Computed values

Q: What does r²SCAN, without spin-orbit coupling, over all directions give for tetragonal TlIn3Se4 (space group I422)?
A: The conduction-band effective mass is 0.42 m_0.

Q: What does HSE06 with spin-orbit coupling where it matters, over all directions give for rhombohedral Ho3ScO6 (space group R-3) (remark: without spin-orbit coupling)?
A: The conduction-band effective mass is 0.49 m_0.

Task: estimate the HSE06 with spin-orbit coupling where it matters, over all directions result for rhombohedral CuTaO3 (space group R-3c).
Answer: conduction-band effective mass 0.62 m_0

Q: What does r²SCAN+rVV10 give for CaMn2Bi2 (space group P21/m)?
A: The conduction-band effective mass is 0.94 m_0.

Q: What does DFT-r2SCAN give for Zn5SeS4 (space group I-4m2)?
A: The conduction-band effective mass is 0.19 m_0.

Task: estimate the r²SCAN+rVV10 result for perovskite HoVO3.
Answer: conduction-band effective mass 2.07 m_0

Q: What does r²SCAN+rVV10, without spin-orbit coupling, over all directions give for monoclinic ZnTiNb2O8 (space group C2/c)?
A: The conduction-band effective mass is 3.69 m_0.

Task: estimate the HSE06 with spin-orbit coupling where it matters, over all directions result for rhombohedral Y6UO12 (space group R-3) (remark: or more).
Answer: conduction-band effective mass 50.00 m_0

Task: estimate the HSE06 with spin-orbit coupling where it matters, over all directions result for rhombohedral RhBO3 (space group R-3c).
Answer: conduction-band effective mass 1.59 m_0

Q: What does HSE06 with spin-orbit coupling where it matters, over all directions give for rhombohedral BiAlO3 (space group R3c)?
A: The conduction-band effective mass is 0.50 m_0.

Q: What does r²SCAN, without spin-orbit coupling, over all directions give for rhombohedral La3YO6 (space group R-3)?
A: The conduction-band effective mass is 0.63 m_0.

Task: estimate the r²SCAN, over all directions result for monoclinic ScP5 (space group P21/m).
Answer: conduction-band effective mass 0.44 m_0